HSE06-D3(BJ)//r2SCAN+rVV10 with a ωB97M-V cluster correction predicts that the reaction O-SiCl3* + H2O2 → O-SiCl2(OOH)* + HCl (co-reactant's ligand exchange; following O-H* + SiCl4 → O-SiCl3* + HCl; the grafted Si is bonded to one O of the surface) on (101) face of α-cristobalite (SiO2) bearing 4.9 single silanols (≡Si–OH) per square nanometre (computational cell spanning 1.63 nm^2) (remark: not checked against measurements) has a binding energy of the reactant to the surface (negative if bound) of -0.60 eV, an energy of the separated products relative to the separated reactants of -0.03 eV, a ΔE_rxn from separated reactants to products still adsorbed on the surface of -0.48 eV and a desorption energy of the gaseous byproduct of 0.45 eV.

HSE06-D3(BJ)//r2SCAN+rVV10 gives the etch step COF2(g) → COF (on 1 Al and 1 O) + F (on 1 Al), with the surface's Al-Al, Al-O and Al-O parted (COF2 breaking its C-F bond) on adsorbate-free α-Al2O3(0001) (lateral cell size: 1.37 nm²) (remark: not checked against measurements) an adsorption energy ΔE_ads of the unreacted species (more negative = more strongly bound) of -0.88 eV and a reaction energy ΔEr (product relative to isolated reactants) of -2.62 eV.

ωB97M-V//r2SCAN+rVV10 gives the etch step NF3(g) → F (on 1 Zn) + NF2 (on 1 S) (NF3 breaking its N-F bond) on bare zinc-blende ZnS(110) (1.22 nm² cell) (remark: not checked against measurements) an adsorption energy E_ads prior to reaction, with negative values for exothermic adsorption of -0.28 eV and a ΔE from the separated reactants to the product of -0.23 eV.

r2SCAN+rVV10 gives the reaction SiH4(g) → SiH3* + H* (dissociative adsorption; SiH3 goes to the In atom and H to the N atom) at two top atoms that face each other across a trough (bare In and bare N) on clean (10-10) surface of InN (1.61 nm² simulation cell) (remark: not checked against measurements) an E_ads of the unreacted molecule (negative = bound) of -0.47 eV and a product energy referenced to the separated reactants, at the energetically preferred site found of -2.06 eV.